We ran r2SCAN on an O atom (neighbours Zn at 1.96 Å (which has 4 O), Ga at 2.07 Å (5 O), In at 2.28 Å (6 O), In at 2.31 Å (5 O); 2.84 Å from the defect) at an O vacancy holding two H (charge +1; as one H on metal and a hydroxyl; the missing O was bonded to 1 In and 2 Ga; nearest metals Ga at 2.0 Å, Ga at 2.2 Å, In at 2.3 Å, Zn at 2.9 Å and Zn at 3.0 Å) in amorphous InGaZnO4 (remark: not checked against measurements; a learned potential made the glass; it may ionize in a larger cell; this form is never the stable one in HSE06) and found that its ¹⁷O isotropic hfcc is -65.7 MHz, its principal value of A(¹⁷O) with the smallest magnitude is -58.5 MHz, its oxygen-17 principal hyperfine parameter A of intermediate magnitude is -58.6 MHz and its largest-magnitude ¹⁷O A-tensor principal component is -80.0 MHz.